Simulation summary

formula; symmetry; theory; result
Pd4Cu5Si; P-1; r2SCAN; "interband ε_2 at 0.5 eV 83; interband ε_2 at 0.75 eV 45; interband ε_2 at 1 eV 30; interband ε_2 at 1.25 eV 26; interband ε_2 at 1.5 eV 25; interband ε_2 at 2 eV 17"
rhombohedral RhMg3Ca2; R-3m, No. 166; r2SCAN; "interband ε_2 at 0.5 eV 57; interband ε_2 at 0.75 eV 55; interband ε_2 at 1 eV 41; interband ε_2 at 1.25 eV 27; interband ε_2 at 1.5 eV 21; interband ε_2 at 2 eV 15"
tetragonal InAuAg2; I4/mmm, No. 139; r2SCAN; "interband ε_2 at 0.5 eV 24; interband ε_2 at 0.75 eV 58; interband ε_2 at 1 eV 24; interband ε_2 at 1.25 eV 17; interband ε_2 at 1.5 eV 20; interband ε_2 at 2 eV 15"
Ce2NbWN6; P21/c; r2SCAN; "interband ε_2 at 0.5 eV 23; interband ε_2 at 0.75 eV 14; interband ε_2 at 1 eV 8.8; interband ε_2 at 1.25 eV 11; interband ε_2 at 1.5 eV 8.6; interband ε_2 at 2 eV 15"
orthorhombic Sn6Au2Ir; Immm, No. 71; r2SCAN; "interband ε_2 at 0.5 eV 63; interband ε_2 at 0.75 eV 43; interband ε_2 at 1 eV 35; interband ε_2 at 1.25 eV 29; interband ε_2 at 1.5 eV 32; interband ε_2 at 2 eV 25"
cubic V2NiS4; Fd-3m, No. 227; r2SCAN; "interband ε_2 at 0.5 eV 41; interband ε_2 at 0.75 eV 17; interband ε_2 at 1 eV 12; interband ε_2 at 1.25 eV 11; interband ε_2 at 1.5 eV 7.0; interband ε_2 at 2 eV 9.1"
InSn2Bi; I4/mmm; r2SCAN+rVV10; "interband ε_2 at 3 eV 3.8; interband ε_2 at 5 eV 3.0"
rhombohedral Mo3V2Ti2; R-3m, No. 166; r2SCAN; "interband ε_2 at 3 eV 21; interband ε_2 at 5 eV 13"
tetragonal Ga6ScY; P4/mmm, No. 123; r2SCAN; "interband ε_2 at 3 eV 13; interband ε_2 at 5 eV 8.2"
tetragonal Au5MgY4; P4/mmm, No. 123; r2SCAN; "interband ε_2 at 3 eV 6.7; interband ε_2 at 5 eV 6.8"
monoclinic GaAg5; C2/m, No. 12; r2SCAN; "interband ε_2 at 3 eV 4.6; interband ε_2 at 5 eV 3.6"
tetragonal HfMgSc2N; P4/mmm, No. 123; r2SCAN; "interband ε_2 at 3 eV 9.9; interband ε_2 at 5 eV 6.4"
tetragonal Ga3Ir4MgCa2; P-4m2, No. 115; r2SCAN; "interband ε_2 at 3 eV 12; interband ε_2 at 5 eV 4.7"
tetragonal Al4ZnCu; I41/amd, No. 141; r2SCAN; "interband ε_2 at 0.5 eV 23; interband ε_2 at 0.75 eV 26; interband ε_2 at 1 eV 10; interband ε_2 at 1.25 eV 5.6; interband ε_2 at 1.5 eV 8.9; interband ε_2 at 2 eV 12"
trigonal In3CuY2; P3m1, No. 156; r2SCAN; "interband ε_2 at 3 eV 16; interband ε_2 at 5 eV 7.2"
monoclinic Pt3CaSi2; C2/m, No. 12; r2SCAN; "interband ε_2 at 3 eV 8.7; interband ε_2 at 5 eV 7.0"
tetragonal Rh5NbGe; P4/mmm, No. 123; r2SCAN; "interband ε_2 at 0.5 eV 62; interband ε_2 at 0.75 eV 46; interband ε_2 at 1 eV 38; interband ε_2 at 1.25 eV 34; interband ε_2 at 1.5 eV 24; interband ε_2 at 2 eV 25"
Mg2Ga6Ge; Immm; r2SCAN; "interband ε_2 at 0.5 eV 205; interband ε_2 at 0.75 eV 119; interband ε_2 at 1 eV 76; interband ε_2 at 1.25 eV 59; interband ε_2 at 1.5 eV 44; interband ε_2 at 2 eV 27"
orthorhombic ZnPdMg2; Cmcm, No. 63; r2SCAN; "interband ε_2 at 3 eV 7.4; interband ε_2 at 5 eV 3.4"
orthorhombic GaMg4Ba; Pmma, No. 51; r2SCAN; "interband ε_2 at 0.5 eV 39; interband ε_2 at 0.75 eV 30; interband ε_2 at 1 eV 34; interband ε_2 at 1.25 eV 42; interband ε_2 at 1.5 eV 38; interband ε_2 at 2 eV 27"
PrRu2Al10; Cmcm; r2SCAN; "interband ε_2 at 3 eV 21; interband ε_2 at 5 eV 12"
cubic neptunium bismuthide; Fm-3m, No. 225; r2SCAN+rVV10; "interband ε_2 at 3 eV 11; interband ε_2 at 5 eV 12"
tetragonal Pb3TlCa4; P4/mmm, No. 123; r2SCAN; "interband ε_2 at 3 eV 7.4; interband ε_2 at 5 eV 5.7"
hexagonal Ga3Zr4; P6/mmm, No. 191; r2SCAN; "interband ε_2 at 0.5 eV 37; interband ε_2 at 0.75 eV 41; interband ε_2 at 1 eV 51; interband ε_2 at 1.25 eV 33; interband ε_2 at 1.5 eV 27; interband ε_2 at 2 eV 24"